Calculated properties

adsorbed F atom on Ir(211)
functional: detailed balance with unit sticking on r2SCAN+rVV10//rev-vdW-DF2
remark: the same calculation in rev-vdW-DF2 missed its lab check on binding energies
log10 of the desorption rate constant in s⁻¹ (200 °C): -29.7
log10 of the desorption rate constant in s⁻¹ (300 °C): -22.0
log10 of the desorption rate constant in s⁻¹ (400 °C): -16.6

TiAl (P4/mmm), coherent twin boundary on (111), under 2% tensile biaxial strain in the plane
functional: r²SCAN
remark: rough
expansion normal to the fault: -0.02 Å

SiH3Cl on the bare p(2×2)-reconstructed Ge(100) surface with buckled dimers, molecular adsorption, coverage 0.78 nm⁻²
functional: r2SCAN+rVV10
remark: this method missed its lab check; at best metastable, as a reacted form is lower in r2SCAN+rVV10
adsorption energy (negative if bound): -0.45 eV

amorphous In-Ga-Zn-O (In:Ga:Zn = 2:1:1), O atom (bonded to 3 In and 1 Zn; 3.10 Å from the defect) at interstitial H (charge -1; as H on metal; nearest metals Zn at 1.6 Å, In at 1.8 Å, In at 3.2 Å, In at 3.4 Å and Ga at 3.5 Å)
functional: HSE06 on r2SCAN geometries
remark: such values missed their lab check; a learned potential made the glass; usually not the lowest form at this charge; includes a lasting rearrangement of the glass
quadrupole coupling C_Q of ¹⁷O: 1.84 MHz

indium zinc oxide (amorphous, 1 In per 2 Zn), O atom (bonded to 3 In and 1 Zn; 3.75 Å from the defect) at an O vacancy (charge +2; the missing O was bonded to 3 In and 1 Zn; nearest metals In at 2.3 Å, Zn at 2.5 Å, In at 2.7 Å, In at 3.2 Å and In at 3.3 Å)
functional: r²SCAN
remark: such values missed their lab check; a learned potential made the glass
quadrupole coupling C_Q of ¹⁷O: 4.82 MHz
field-gradient asymmetry η: 0.07

dissociative (e,2e) ionization of gas-phase RhBr(CO) to CO⁺ and neutral RhBr
functional: PBE0-D3(BJ)//ωB97X-D3(BJ)
remark: not checked against measurements
thermochemical threshold energy at 0 K: 15.97 eV

Si(100)-p(2×2) + 5.1 Cl/nm², adsorbed on the bare buckled-dimer surface, reaction HCl(g) → Cl(surface) + 1/2 H2(g), 1.18 nm² surface cell
functional: r2SCAN+rVV10
remark: this method missed its lab check on metals
mean reaction energy (from zero up to this coverage): -1.88 eV

P at the Ru(0001)/Si-terminated 3C-SiC(111) coincidence interface, one impurity atom per 0.76 nm², near-coincidence match of 4:3 surface cells, in-plane rotation 30°, misfit accommodated by straining SiC 1.4% and 1.4%
functional: RPBE
remark: the same calculation in r2SCAN missed its lab check; an idealized interface, with no sites tried inside the SiC; includes a transfer of charge that parted faces wouldn't have
Rice-Wang change in the work of separation per solute atom (negative if embrittling) (solute on the SiC fracture surface): -1.62 eV

on Rh(211), the step Rh(cyclo-CCHCHCHCH)(CO)2(a) → Rh(CO)2(a) + cyclo-CCHCHCHCH(a)
functional: rev-vdW-DF2
remark: the saddle has no imaginary mode on a rigid slab; the barrier may be too low, as DFT didn't follow the whole path
Rh-C distance in the transition state (breaking bond): 2.85 Å
net Bader charge on the adsorbate in the transition state: -0.69 e
zero-point correction to the forward barrier: -0.02 eV

α-GaN, Al–N complex (Al_Ga–N_i), charge -1, atom: Al with 5 N at 1.85 to 1.96 Å, part of the defect
functional: r²SCAN
Bader charge of Al (ground state): 2.44 e

wurtzite AlN, Li interstitial, charge state +1, free-carrier scattering neglected, defect concentration 1 × 10²⁰ cm⁻³, directionally averaged
functional: HSE06 (partly with r2SCAN force constants) + T-matrix and Boltzmann transport
remark: the same calculation in r2SCAN missed its lab check on dopants that give free carriers; the defect's scattering is probably a little low
lattice thermal conductivity at 200 K: 434 W/(m K)
lattice thermal conductivity at 400 K: 169 W/(m K)
lattice thermal conductivity at 600 K: 108 W/(m K)

CH3C(CH)O* on Cu(111)
functional: rev-vdW-DF2
shortest bond from adsorbate C to surface Cu: 2.02 Å
shortest bond from adsorbate O to surface Cu: 1.97 Å
C-H bond length within the adsorbate: 1.10 Å
longest C-C bond length within the adsorbate: 1.51 Å
C-O bond length within the adsorbate: 1.29 Å